Calculated properties

| Compound | Space group | System | Functional | Remark | Result |
|---|---|---|---|---|---|
| Fe2 Pd1 | Fmmm, #69 | keeping the MnFe₂ lattice | PBE | - | average DOS within approximately ±0.2 eV of the Fermi level 0.958 states/eV per atom; avg. Fermi velocity vF 3.796 10⁵ m/s; spin polarisation in the vicinity of the Fermi level 3.24 %; maximum atom-resolved spin moment 2.375 Bohr magnetons |
| Eu1 Ge2 Ni2 | I4/mmm, #139 | -1.5% axial strain along [110] at fixed cross-section | PBE | doubtful | average DOS within approximately ±0.2 eV of the Fermi level 1.311 states/eV per atom; spin polarisation in the vicinity of the Fermi level 44.87 % |
| Al1 Cu1 Ni1 Ru1 | P4mm, #99 | +2% axial strain along [001] at fixed cross-section | PBE | - | average DOS within approximately ±0.2 eV of the Fermi level 0.995 states/eV per atom; avg. Fermi velocity vF 2.593 10⁵ m/s |
| Ge2 Si2 Ta1 W1 | Amm2, #38 | - | PBE | - | average DOS within approximately ±0.2 eV of the Fermi level 0.257 states/eV per atom |
| Ga1 Pt7 | Fm3̄m, #225 | keeping the LiPt₇ lattice | PBE | - | average DOS within approximately ±0.2 eV of the Fermi level 1.080 states/eV per atom |
| Nb1 O4 Zr1 | P4̄m2, #115 | - | PBE | - | average DOS within approximately ±0.2 eV of the Fermi level 0.653 states/eV per atom |
| fluorite-type Al₂Cu | Fm3̄m, #225 | pressure: 10 GPa | PBEsol | - | average DOS within approximately ±0.2 eV of the Fermi level 0.269 states/eV per atom; avg. Fermi velocity vF 11.55 10⁵ m/s |
| Mo1 Nb1 Pt6 | P6̄m2, #187 | uniaxial [0001] strain of -1% | r2SCAN+rVV10 | - | average DOS within approximately ±0.2 eV of the Fermi level 0.551 states/eV per atom |